a Si dangling bond (backed by three N) with added H near the interface of SiO2 on Si3N4 (model 2) (z = 2.3 Å into amorphous Si3N4, with z = 0 at interface 1) was studied in hybrid DFT (HSE06) (remark: one site in one model; shallow levels aren't counted; a lower structure may be missing), where its thermodynamically stable charge state for all Fermi levels in the gap of amorphous Si3N4 equals 0.00 e.